Simulation summary

According to PBEsol+U+V, orthorhombic Cs2MnO4 (Pnma) (element: Mn) has an average U value from linear response theory of 6.88 eV, an average intersite interaction V with the ligands from linear-response theory of 1.98 eV and a d-orbital contribution to the valence band maximum from PBEsol+U+V of 23 %.